First-principles data

## clean monoclinic ZrO₂(1̄11) surface, etch step *Zr + *OH + HF(g) → *Zr-F + H2O(g) (HF turning OH into H2O; once the site has reacted with 1 HF), 1.33 nm² supercell
RPBE//r²SCAN+rVV10 results
remark: not checked against measurements; no saddle was found; the barrier from the intact adsorbed state is unknown
effective barrier including desorption, defined as the largest rise from any state to a later state: 0.24 eV

## outward diffusion of H at the Ru(0001) surface, the most weakly bound atom of an adsorbed layer of 10.5 H atoms/nm² (6 per cell), with the others left on the surface, from its most stable site up to 2.15 Å deep to that on the surface
BEEF-vdW on rescaled rev-vdW-DF2 geometries results
remark: not checked against measurements; the saddle leads to a state with another adatom moved
overall classical barrier height (ZPE excluded): 0.05 eV

## carbon diffusion from below toward the Rh(111) surface, 1.8 C atoms/nm², from the most stable subsurface site within 2.15 Å of the surface to the most stable surface site
RPBE on rescaled rev-vdW-DF2 geometries results
overall classical barrier height (ZPE excluded): 0.71 eV

## hydroxylated α-cristobalite SiO₂(101) with 4.9 single silanols per nm², reaction O-TaCl4* + ZnEt2 → O-TaEtCl3* + ZnEtCl (ligand swap with a co-reactant; following O-H* + TaCl5 → O-TaCl4* + HCl; the grafted Ta is bonded to one O and one OH of the surface), 1.63 nm² supercell
HSE06-D3(BJ)//r²SCAN+rVV10 results
remark: not checked against measurements; no saddle was found; the barrier from the intact adsorbed state is unknown
energetic span of the reaction path, desorption included (largest rise from any state to a later one): 0.79 eV

## OH-terminated a-InGaZnO₄, 6.9 OH/nm², etch step *In + *OH + HF(g) + NH3(g) → *In-F + H2O(g) + NH3(g) (HF turning OH into H2O, with NH3 as the proton's relay, with its F going to In), 1.16 nm² supercell
rev-vdW-DF2//r²SCAN+rVV10 results
remark: not checked against measurements; a barrierless path may exist; a better way to the gas may need less; a higher saddle may lie on the way; one patch of a glass that a learned potential made; other bonds change too; the saddle covers only a later part of the step; the surface is metastable, as it has a lower form
effective barrier including desorption, defined as the largest rise from any state to a later state: 1.43 eV

## NiAl(110) with a terrace F coverage of 1.1 nm⁻², etch step *Ni + *F → NiF(g) (the Ni is an adatom, and takes F from the terrace), 0.92 nm² supercell
RPBE//r²SCAN+rVV10 results
remark: not checked against measurements; another form of the site takes a further ligand with no barrier; the open-shell product is less sure
effective barrier including desorption, defined as the largest rise from any state to a later state: 3.26 eV

## GaN(0001), with OH on three in four of the top Ga atoms and H2O on the rest, reaction O-H* + Hf(NMe2)4 → O-Hf(NMe2)3* + HNMe2 (first ligand exchange), 1.05 nm² cell
HSE06-D3(BJ)//r²SCAN+rVV10 results
remark: r2SCAN+rVV10 missed its lab check on barriers; a barrierless path may exist; a lower path may exist; includes a rearrangement after desorption; the polar slab has an unscreened field
energetic span of the reaction path, desorption included (largest rise from any state to a later one): 0.40 eV

## inward hopping of O at the Si termination of TaSi₂(101̄2), starting at the energetically preferred surface site and ending at the preferred site in the first 2.15 Å below the surface, 1.0 O atoms/nm²
BEEF-vdW on rescaled rev-vdW-DF2 geometries results
remark: not checked against measurements; a lower route may have been missed
overall classical barrier height (ZPE excluded): 3.31 eV